Mg2TiGeN4 in Pmn21 | r²SCAN | EFG Vzz (Mg): -1.03 ×10²¹ V/m² | asymmetry parameter of the electric field gradient at Mg: 0.46 | Mg quadrupolar coupling magnitude: 4.96 MHz | max. NQR freq. (Mg): 1.43 MHz | EFG Vzz (Ti): 3.73 ×10²¹ V/m² | asymmetry parameter of the electric field gradient at Ti: 0.78
PuGeF6 in Fm-3m | r²SCAN | DOS effective mass md* of the conduction band: 18 mₑ | effective density of states in the conduction band at 300 K: 2e+21 cm⁻³ | energy distance to the next-lowest conduction band with the same spin orientation: 0.46 eV | hole effective mass: 1.8 mₑ | hole density-of-states effective mass: 1.7 mₑ | effective valence band density of states (300 K): 5.3e+19 cm⁻³
Cs5U2S4ICl8 in Immm | r2SCAN+rVV10 | dNN(S–S): 2.06 angstrom | distance between the nearest uranium and chlorine atoms: 2.67 angstrom | distance between the nearest cesium and chlorine atoms: 3.43 angstrom | distance between the nearest cesium and iodine atoms: 3.71 angstrom
Rb2LiInH6 in Fm-3m | HSE | theoretical band-gap energy: 2.0 eV
GdBiO3 in Cm | r²SCAN | electron effective mass m* parallel to the reciprocal axis a*: 0.60 mₑ | conduction-band effective mass along c: 0.78 mₑ | electron effective mass along b: 1.5 mₑ
Ba(OH)2·H2O in Pmc21 | r2SCAN+rVV10 | EFG Vzz (Ba): -11.2 ×10²¹ V/m² | asymmetry parameter of the electric field gradient at Ba: 0.63 | Ba quadrupolar coupling magnitude: 64.1 MHz | max. NQR freq. (Ba): 34.1 MHz
CuRhSe2 in R-3m | r²SCAN | convex hull distance ΔE_hull: 119 meV atom⁻¹ | crystal binding energy relative to isolated atoms: 3.90 eV atom⁻¹ | crystallographic density Dx: 6.38 g/cc
Sr2VMoO6 in Fmm2 | r2SCAN+U shifted to the HSE06 gap | static refractive index n(0): 2.85 | clamped-ion dielectric permittivity ε(∞): 8.14 | n at 589 nm: 3.02 | long-wavelength birefringence: 0.282 | birefringence value (Δn) at λ = 589 nm: 0.556 | photon energy hν at the 1 per micron onset of direct absorption: 1.45 eV
LaZnGe in P63/mmc | r²SCAN | B0: 77 GPa
ordered TiTe1.5Se0.5 in Pm | r2SCAN+rVV10 | bulk resistivity times mean free path along the axis where the product is largest: 186 ×10⁻¹⁶ Ω m²
Sr5Si6 in Cmmm | r²SCAN | elastic shear modulus: 35.6 GPa | modulus of elasticity: 86.3 GPa | Poisson's ratio (μ): 0.21 | crystallographic density Dx: 3.48 g/cc | bulk modulus under hydrostatic loading: 50.0 GPa | universal elastic anisotropy index: 0.15
GeH2I2 in C2/m | r2SCAN+rVV10 | average electron effective mass: 0.38 mₑ
C22H40N6NiO2 in P-1 | r2SCAN+rVV10 | number of electrons in occupied 2p states per N atom: 3.8 | occupied N 2p band centre relative to the VBM: -5.21 eV | number of electrons in occupied 1s states per H atom: 0.7 | occupied H 1s band centre relative to the VBM: -6.25 eV | number of electrons in occupied 3d states per Ni atom: 8.3 | occupied Ni 3d band centre relative to the VBM: -1.83 eV
Sc6MgCu5 in Cmmm | r²SCAN | ħω_p (intraband, unscreened): 4.09 eV | minimum unscreened ħω_p over polarizations: 3.94 eV | ħω of the lowest plasmon: 12.75 eV | plasmonic figure of merit −ε′/ε″ at 633 nm: 0.25 | solar absorptance at zero transmittance: 42 % | daylight transmission at 10 nm thickness: 45 %
Bi2W3O10(TeO3)2 in C2/c | r²SCAN | B0: 57 GPa
AcNpN3 in R-3c | HSE | theoretical band-gap energy: 1.8 eV